compound  space group  case  experimental value  theory  result
tetragonal Ag<sub>8</sub>Zr  I4/mmm, No. 139  -  -  DFT (PBEsol)  density 10.21 g/cm³; mean distance to the nearest neighbour 2.878 Å; lattice constant a 8.772 Å; lattice constant c 4.034 Å; mean distance from the Zr site to its 12 nearest neighbours 2.909 Å
rhombohedral AuBiS<sub>2</sub>  R-3m, No. 166  -  -  DFT (r2SCAN)  density 8.981 g/cm³; mean distance to the nearest neighbour 2.767 Å; lattice constant a 4.050 Å; lattice constant c 18.35 Å; mean distance from the Au site to its 6 nearest neighbours 2.738 Å
orthorhombic Cs<sub>2</sub>ZnS<sub>2</sub>  Ibam, No. 72  -  -  DFT (r2SCAN)  density 4.057 g/cm³; mean distance to the nearest neighbour 2.833 Å; lattice constant a 7.272 Å; lattice constant b 13.93 Å; lattice constant c 6.391 Å; mean distance from the Cs site to its 10 nearest neighbours 3.675 Å
orthorhombic Fe<sub>3</sub>Co<sub>5</sub>  Pmmm, No. 47  -  -  DFT (PBEsol)  density 8.852 g/cm³; mean distance to the nearest neighbour 2.399 Å; lattice constant a 2.787 Å; lattice constant b 3.945 Å; lattice constant c 7.888 Å; mean distance from the Fe site to its 12 nearest neighbours 2.536 Å
ReNiZn4Cd2  P4/mmm  -  -  DFT (PBEsol)  density 10.39 g/cm³; mean distance to the nearest neighbour 2.702 Å; lattice constant a 5.651 Å; lattice constant c 3.660 Å; mean distance from the Re site to its 12 nearest neighbours 2.757 Å
trigonal Re<sub>2</sub>Sn<sub>2</sub>S<sub>7</sub>Se  P3m1, No. 156  -  -  r2SCAN+rVV10  density 5.853 g/cm³; mean distance to the nearest neighbour 2.507 Å; lattice constant a 3.593 Å; lattice constant c 23.17 Å; mean distance from the Re site to its 6 nearest neighbours 2.474 Å
orthorhombic LaY<sub>5</sub>IrSe<sub>2</sub>  Amm2, No. 38  -  -  DFT (PBEsol)  density 7.088 g/cm³; mean distance to the nearest neighbour 2.926 Å; lattice constant a 3.857 Å; lattice constant b 14.34 Å; lattice constant c 7.911 Å; mean distance from the Y site to its first shell of neighbours 2.978 Å
tetragonal AgCuAlInS<sub>4</sub>  I-4, No. 82  -  -  DFT (r2SCAN)  density 4.339 g/cm³; mean distance to the nearest neighbour 2.335 Å; lattice constant a 5.501 Å; lattice constant c 11.17 Å; mean distance from the S site to its 4 nearest neighbours 2.399 Å
Cr6SnPb  Pm-3  -  -  DFT (r2SCAN)  density 9.613 g/cm³; lattice constant a 4.794 Å; mean distance from the Cr site to its 14 nearest neighbours 2.787 Å
AuCd4  I4/m  -  -  DFT (r2SCAN)  density 10.69 g/cm³; mean distance to the nearest neighbour 3.021 Å; lattice constant a 6.877 Å; lattice constant c 4.250 Å; mean distance from the Cd site to its 12 nearest neighbours 3.054 Å
orthorhombic Ba<sub>4</sub>Ga<sub>3</sub>Pb  Pmm2, No. 25  -  -  DFT (r2SCAN)  density 5.385 g/cm³; mean distance to the nearest neighbour 3.151 Å; lattice constant a 4.604 Å; lattice constant b 5.151 Å; lattice constant c 12.56 Å; mean distance from the Pb site to its 2 nearest neighbours 2.896 Å
tetragonal Na<sub>2</sub>TcFCl<sub>5</sub>  I4mm, No. 107  -  -  DFT (r2SCAN)  density 2.821 g/cm³; mean distance to the nearest neighbour 2.416 Å; lattice constant a 7.133 Å; lattice constant c 7.869 Å; mean distance from the Na site to its 12 nearest neighbours 3.329 Å
orthorhombic TaSi<sub>2</sub>  Pnma, No. 62  -  TaSi2 (P6222): density 9.14 g/cm³ (given as specific gravity)  DFT (r2SCAN)  density 8.618 g/cm³; mean distance to the nearest neighbour 2.516 Å; lattice constant a 6.235 Å; lattice constant b 3.324 Å; lattice constant c 8.819 Å; mean distance from the Ta site to its 9 nearest neighbours 2.685 Å
A15 Nb<sub>3</sub>Al  -  -0.5% uniaxial deformation along [001]  unstrained Nb3Al (Pm-3n): density 7.272 g/cm³ (X-ray)  DFT (r2SCAN)  density 7.283 g/cm³; mean distance to the nearest neighbour 2.649 Å; shortest distance from Al to its first shell of neighbours 2.897 Å; longest distance from Al to its first shell of neighbours 2.902 Å; mean transverse strain 0.273 %
monoclinic Lu<sub>2</sub>Si<sub>2</sub>S<sub>7</sub>  C2/m, No. 12  -  -  DFT (r2SCAN)  density 4.026 g/cm³; mean distance to the nearest neighbour 2.211 Å; lattice constant a 8.552 Å; lattice constant b 10.68 Å; lattice constant c 5.826 Å; β of the conventional cell 102.2 °
monoclinic BaCaSeTe  Cm, No. 8  -  -  hybrid DFT (HSE06)  density 4.624 g/cm³; mean distance to the nearest neighbour 3.166 Å; lattice constant a 15.94 Å; lattice constant b 9.189 Å; lattice constant c 9.223 Å; β of the conventional cell 125.3 °
hexagonal LuIrAl  P-62m, No. 189  -  -  DFT (PBEsol)  density 12.15 g/cm³; mean distance to the nearest neighbour 2.690 Å; lattice constant a 6.906 Å; lattice constant c 3.912 Å; mean distance from the Lu site to its 15 nearest neighbours 3.166 Å
ScBi2Te4  R-3m  -  -  r2SCAN+rVV10  density 7.186 g/cm³; mean distance to the nearest neighbour 2.991 Å; lattice constant a 4.164 Å; lattice constant c 44.93 Å; mean distance from the Te site to its 3 nearest neighbours 2.983 Å
trigonal WSnPtS<sub>6</sub>  P3m1, No. 156  -  -  r2SCAN+rVV10  density 6.333 g/cm³; mean distance to the nearest neighbour 2.455 Å; lattice constant a 3.494 Å; lattice constant c 17.11 Å; mean distance from the W site to its 6 nearest neighbours 2.461 Å
trigonal Na<sub>3</sub>CrF<sub>6</sub>  P-31c, No. 163  -  -  DFT (r2SCAN)  density 2.914 g/cm³; mean distance to the nearest neighbour 2.016 Å; lattice constant a 5.564 Å; lattice constant c 9.987 Å; mean distance from the F site to its first shell of neighbours 1.912 Å
Ni9AlSn2  P4/mmm  -  -  DFT (PBEsol)  density 9.198 g/cm³; mean distance to the nearest neighbour 2.525 Å; lattice constant a 3.645 Å; lattice constant c 10.77 Å; mean distance from the Al site to its 12 nearest neighbours 2.507 Å
wurtzite HgTe  -  -  HgTe (F-43m): density 8.079 g/cm³ (single crystal, 290 K)  DFT (PBEsol)  density 7.866 g/cm³; mean distance to the nearest neighbour 2.821 Å; lattice constant a 4.603 Å; lattice constant c 7.553 Å; mean distance from the Hg site to its 4 nearest neighbours 2.823 Å
tetragonal V<sub>2</sub>CrRh<sub>9</sub>  P4/mmm, No. 123  -  -  DFT (r2SCAN)  density 11.09 g/cm³; mean distance to the nearest neighbour 2.651 Å; lattice constant a 3.778 Å; lattice constant c 11.33 Å; mean distance from the Rh site to its 12 nearest neighbours 2.671 Å
chalcopyrite LiInTe<sub>2</sub>  -  -  density 4.87 g/cm³ (tetragonal), a = 6.418, c = 12.498 Å (chalcopyrite)  DFT (PBEsol)  density 4.826 g/cm³; mean distance to the nearest neighbour 2.746 Å; lattice constant a 6.419 Å; lattice constant c 12.59 Å; mean distance from the In site to its 4 nearest neighbours 2.796 Å